Calculated properties

## Zn2SnGeO6 (R3)
rigid-ion Morse (force field) results
B0: 210 GPa

## Na3MgYSe4 (P-43m)
PET-OMat-S (machine-learned potential) results
B0: 37 GPa

## cadmium iodide (CdI₂) (R3̄m)
LDA results
B0: 22 GPa
experimental value: CdI2 (phase not stated): bulk modulus 17.4 GPa

## CaGe2 (P63mc)
LDA results
B0: 58 GPa

## BaScBO₃F₂ (P6̄2c)
PBEsol results
B0: 68 GPa

## TaAg intermetallic (Cmmm)
PBEsol results
B0: 168 GPa

## Cu2InGaO4 (P-3m1)
PBEsol results
B0: 146 GPa

## Zn4SnSiO8 (F-43m)
PBE results
B0: 157 GPa

## WPCl (P6̄m2)
LDA results
B0: 76 GPa

## TaNb2MoC3 (R3m)
MACE-MPA-0 (machine-learned potential) results
B0: 281 GPa

## AgAu₅Sn₂ intermetallic (Pm)
MACE-MPA-0 (machine-learned potential) results
remark: doubtful: it relaxed to a cell whose proportions differ from the given one's by over 8%
B0: 49 GPa

## InGaAsSb (P3m1)
PBE results
B0: 45 GPa

## MoGeSi (I4mm)
PBEsol results
B0: 198 GPa

## anatase IrO₂ (I4₁/amd)
PBEsol results
B0: 207 GPa

## Hf2TiNbO8 (P2/m)
SevenNet-l3i5 (machine-learned potential) results
B0: 213 GPa

## 3C-Ag
LDA results
B0: 139 GPa
experimental value: bulk modulus 103.6 GPa (single crystal, from (C11+2C12)/3, ultrasonic)

## GeSi3C3Sn (Pmm2)
PET-MAD-S 1.6 (machine-learned potential) results
B0: 151 GPa

## PtCuAl₂ intermetallic (P3m1)
SevenNet-0 (machine-learned potential) results
B0: 119 GPa

## HfSiO₄ (F4̄3m)
PBE results
B0: 106 GPa

## tin germanide (Sn₃Ge₅) (P4̄3m)
GFN1-xTB (tight binding) results
B0: 67 GPa

## WMoS2Te2 (P-6m2)
LDA results
B0: 55 GPa

## yttrium cadmium bismuth oxide (YCd₄BiO₄) (P4/mmm)
SevenNet-l3i5 (machine-learned potential) results
B0: 67 GPa

## Al₃PAs₂ (Imm2), keeping the Ga₃PAs₂ lattice
PET-OMat-S (machine-learned potential) results
B0: 69 GPa

## MnZn₃SeTe₃ (Amm2)
PET-OMat-S (machine-learned potential) results
B0: 44 GPa